Simulation summary

* RbTlGa2Se2Te2 (space group F222): MACE-MPA-0 (machine-learned potential) E_mix (ref. TlGaSeTe and RbGaSeTe, both Fmmm) 2.882 meV per atom
* RbTl3Ga4Se4Te4 (space group C222): rSCAN (remark: doubtful: it includes the strain energy of another functional's geometry) E_mix (ref. TlGaSeTe and RbGaSeTe, both Fmmm) 1.655 meV per atom
* Rb3TlGa4Se4Te4 (space group C222): DFT (LDA) (remark: doubtful: it includes the strain energy of another functional's geometry) E_mix (ref. TlGaSeTe and RbGaSeTe, both Fmmm) 1.296 meV per atom